Simulation summary

Calculations on a neutral O vacancy (site 2 of 5) in Ca2CrPO7 (Cm) (33-atom cell) with HISS yield a calculated gap between filled and empty levels of 3.163 eV, a net spin moment of the cell of 3 μB and a largest spin moment on one atom of 1.125 μB. With PET-OMAD-S (machine-learned potential), we obtain for the (0 0 1) surface plane of BaCu₂Se₂ (Pnma, no. 62) (t_film = 10.6 Å) a surface energy of 0.62 J/m². With DFT-PBEsol, we obtain for the (101̄0) surface plane of Cl₆SrTh (R3̄, no. 148) (t_film = 7.8 Å) a mean distance to the nearest neighbour of 2.690 Å, a distance between the film's outermost nuclei of 8.826 Å and a shortest distance between two atoms of 2.534 Å. Calculations on the neutral Se(Ag) defect (site 2 of 3) in Ag₅Se₆Sn (C2/m, no. 12) (36-atom supercell) with DFT-r2SCAN yield a density of states within about 0.4 eV of the Fermi level of 0.350 states/eV per atom. Calculations on the neutral Vac(C) defect in B1 CTa (C-rich case, periodic cell with 32 atoms) with MACE-MPA-0 (machine-learned potential) yield a formation energy of 0.23 eV. With HSEsol, we obtain for AuCu₂La (Cmcm, no. 63) a calculated band gap of 0.00 eV. Calculations on the (010) surface of MnFe3Co (Cm) (7.9 Å film) with DFT-PBEsol yield a density of states within about 0.2 eV of the Fermi level of 1.265 states/eV per atom, a spin polarisation near the Fermi level of 13.27 % and a largest spin moment on one atom of 2.484 μB. Calculations on Hf4FeZn (P4/mmm) with DFT (LDA) yield a density of states within about 0.4 eV of the Fermi level of 0.847 states/eV per atom. Calculations on AuFePt₂ (R3̄m, no. 166) with DFT-r2SCAN yield a net magnetic moment of 0.94 μB per atom. Calculations on the (11-20) surface of BeZn4S5 (R3m) (3.7 Å film) with GAM yield an electron affinity of 3.03 eV. Calculations on the (0 1 0) surface plane of F₆K₂Zr (C2/c, no. 15) (t_film = 11.4 Å) with HISS yield an ionization potential of 9.53 eV. Calculations on the (0 1 0) surface plane of NbSiZr (Pnma, no. 62) (t_film = 5.4 Å) with MS-PBEl yield a work function of 3.42 eV. With r²SCAN+rVV10, we obtain for a neutral O vacancy (next to 3 Mg and 1 Zn) in MgZnO2 (P-421m) (32-atom cell, from the pure elements) a formation energy of 5.87 eV. With BEEF-vdW, we obtain for the neutral Vac(Co) defect in Al₃CoIrNi (Amm2, no. 38) (24-atom supercell) a density of states within about 0.4 eV of the Fermi level of 0.400 states/eV per atom, a spin polarisation near the Fermi level of 1.39 %, a net spin moment of the cell of 0.433 μB and a largest spin moment on one atom of 0.166 μB. With HISS, we obtain for MnSn₂Y₆ (P6̄2m, no. 189) a calculated band gap of 0.00 eV. Calculations on the Ge(Al) defect in Al₂Ni₃Sr (P6/mmm, no. 191) (1 out of 12) with OFR2 yield a density of states within about 0.4 eV of the Fermi level of 0.469 states/eV per atom. Calculations on the (0 1 0) surface plane of MoNb₅ (Cmmm, no. 65) (t_film = 6.8 Å) with MACE-MPA-0 (machine-learned potential) yield a surface energy of 2.15 J/m². Calculations on the (112̄0) surface plane of AlAsCaO (P6₃mc, no. 186) (t_film = 7.8 Å) with DFT-HSE06 yield a calculated band gap of 2.98 eV. With DFT-HSE06, we obtain for the I(Te) defect (site 1 of 3) in S₄Te₃Zn₇ (R3m, no. 160) (1 out of 9) (remark: doubtful: it includes the strain energy of another functional's geometry) a substitution energy of 1.55 eV. With vdW-DF-cx, we obtain for the (110) surface of TiNb2C2 (C2/c) (17.8 Å film) a density of states within about 0.2 eV of the Fermi level of 0.559 states/eV per atom. With r²SCAN+SOC, we obtain for CrTa₃W₄ (P4/mmm, no. 123) a density of states within about 0.4 eV of the Fermi level of 0.561 states/eV per atom. With DFT (LDA), we obtain for the (1 0 0) surface plane of InSc₂Zr (I4/mmm, no. 139) (t_film = 13.1 Å) (remark: doubtful: it includes the strain energy of another functional's geometry) a surface energy of 1.59 J/m². Calculations on Cs₄O₄Rh (C2/m, no. 12) with DFT-PBEsol yield an elastic Debye temperature of 170.1 K. With DFT-r2SCAN, we obtain for Pd₇Pt₄Rh (P3̄m1, no. 164) a lattice constant a of 2.755 Å and a lattice constant c of 27.22 Å.